Simulation summary

1. BiCdSrF (P4/nmm), +2% uniaxial deformation along [110], cell otherwise fixed: PET-OMat-S (machine-learned potential) lowest optical phonon at the zone centre (negative if imaginary) 40.17 cm⁻¹
2. GaAl4P5 (I-4), -0.8% biaxial strain in the (001) plane: DFT-r2SCAN lowest optical phonon at the zone centre (negative if imaginary) 139.4 cm⁻¹, mean lattice thermal conductivity at 300 K 45.04 W/(m K), lattice thermal conductivity across the c axis at 300 K 45.24 W/(m K), lattice thermal conductivity along the c axis at 300 K 44.64 W/(m K), mean lattice thermal conductivity at 300 K with a single isotope of each element 46.09 W/(m K)